Simulation summary

- Ag2InGa (R-3m): r2SCAN number of 4d electrons per silver atom in filled states 9.8, mean energy of the filled silver 4d states measured from the Fermi level -5.15 eV, number of 5s electrons per indium atom in filled states 1.2, mean energy of the filled indium 5s states measured from the Fermi level -5.48 eV, number of 5p electrons per indium atom in filled states 2.2, mean energy of the filled indium 5p states measured from the Fermi level -3.83 eV